First-principles data

We ran r2SCAN on BaLu2O4 (Cmcm) (at 600 K) and found that its phonon frequency below which 50% of the heat is carried for a grain size of 100 nm is 85 cm-1 and its phonon frequency below which 90% of the heat is carried for a grain size of 100 nm is 174 cm-1.
When Mg2TiSnO6 (R3) (at 600 K) is calculated with r2SCAN, the phonon frequency below which 50% of the heat is carried for a grain size of 100 nm is 96 cm-1 and the phonon frequency below which 90% of the heat is carried for a grain size of 100 nm is 304 cm-1.
We ran r2SCAN+U on monoclinic Cr1 Cu1 O8 P2 (P21/m, no. 11) (at T = 300 K) and found that its phonon frequency below which 50% of the heat is carried for a grain size of 100 nm is 95 cm-1 and its phonon frequency below which 90% of the heat is carried for a grain size of 100 nm is 209 cm-1.
We ran r2SCAN on SrPdTeO6 (P312) (at 600 K) and found that its phonon frequency below which 50% of the heat is carried for a grain size of 100 nm is 85 cm-1 and its phonon frequency below which 90% of the heat is carried for a grain size of 100 nm is 278 cm-1.
We ran r2SCAN on ZrO2 (Pnma) (at 300 K) and found that its phonon frequency below which 50% of the heat is carried for a grain size of 100 nm is 121 cm-1 and its phonon frequency below which 90% of the heat is carried for a grain size of 100 nm is 342 cm-1.
We ran r2SCAN+rVV10 on orthorhombic Ca1 Sb2 Sr1 Zn1 (Cmc21, no. 36) (at T = 600 K) and found that its phonon frequency below which 50% of the heat is carried for a grain size of 100 nm is 52 cm-1 and its phonon frequency below which 90% of the heat is carried for a grain size of 100 nm is 148 cm-1.
We ran r2SCAN+U on tetragonal F7 K1 Ni2 Rb2 (I4/mmm, no. 139) (at T = 300 K) and found that its phonon frequency below which 50% of the heat is carried for a grain size of 100 nm is 66 cm-1 and its phonon frequency below which 90% of the heat is carried for a grain size of 100 nm is 257 cm-1.
When orthorhombic P1 Rh1 Te1 (Pbca, no. 61) (at T = 600 K) is calculated with r2SCAN, the phonon frequency below which 50% of the heat is carried for a grain size of 100 nm is 86 cm-1 and the phonon frequency below which 90% of the heat is carried for a grain size of 100 nm is 136 cm-1.
We ran r2SCAN on monoclinic O8 P2 Sn1 Sr1 (C2/c, no. 15) (at T = 300 K) and found that its phonon frequency below which 50% of the heat is carried for a grain size of 100 nm is 66 cm-1 and its phonon frequency below which 90% of the heat is carried for a grain size of 100 nm is 258 cm-1.
We ran r2SCAN+U+rVV10 on monoclinic Cl6 Mn1 Ra2 (P21/c, no. 14) (at T = 300 K) and found that its phonon frequency below which 50% of the heat is carried for a grain size of 100 nm is 25 cm-1 and its phonon frequency below which 90% of the heat is carried for a grain size of 100 nm is 66 cm-1.
When CaZrO3 (Cmcm) (at 600 K) is calculated with r2SCAN, the phonon frequency below which 50% of the heat is carried for a grain size of 100 nm is 133 cm-1 and the phonon frequency below which 90% of the heat is carried for a grain size of 100 nm is 377 cm-1.
When molysite (iron(III) chloride) (R-3, no. 148) (at T = 300 K) is calculated with r2SCAN+U+rVV10, the phonon frequency below which 50% of the heat is carried for a grain size of 100 nm is 56 cm-1 and the phonon frequency below which 90% of the heat is carried for a grain size of 100 nm is 144 cm-1.
When orthorhombic As6 Sn2 Sr5 (Pbam, no. 55) (at T = 300 K) is calculated with r2SCAN+rVV10, the phonon frequency below which 50% of the heat is carried for a grain size of 100 nm is 50 cm-1 and the phonon frequency below which 90% of the heat is carried for a grain size of 100 nm is 112 cm-1.
We ran r2SCAN on monoclinic Ba2 La1 O6 Sb1 (C2/m, no. 12) (at T = 300 K) and found that its phonon frequency below which 50% of the heat is carried for a grain size of 100 nm is 100 cm-1 and its phonon frequency below which 90% of the heat is carried for a grain size of 100 nm is 350 cm-1.
When monoclinic Ca2 Nb1 O6 Pd1 (P21/m, no. 11) (at T = 600 K) is calculated with r2SCAN, the phonon frequency below which 50% of the heat is carried for a grain size of 100 nm is 85 cm-1 and the phonon frequency below which 90% of the heat is carried for a grain size of 100 nm is 326 cm-1.
When SrSc2S4 (Pnma) (at 300 K) is calculated with r2SCAN, the phonon frequency below which 50% of the heat is carried for a grain size of 100 nm is 85 cm-1 and the phonon frequency below which 90% of the heat is carried for a grain size of 100 nm is 210 cm-1.